Computed values

Q: What does BEEF-vdW give for rhombohedral SrCu (space group R-3m, No. 166) (remark: doubtful)?
A: The Fermi-surface average of v_F is 4.375 10⁵ m/s.

Q: What does r²SCAN give for the monoclinic Sr2In3Bi2 (100) surface (space group C2/m, No. 12) (11.2 Å thin film)?
A: The work function φ is 3.64 eV.

Task: estimate the PBEsol result for In substituting for Ge (site 7 of 9) in Sn2Ge9Si (space group P3m1) (1 in 36) (remark: doubtful).
Answer: substitutional energy 0.54 eV

Task: estimate the r²SCAN result for the (001) face of orthorhombic LiO2 (lithium superoxide) (space group Pbca, No. 61) (7.4 Å thin film).
Answer: EA 4.62 eV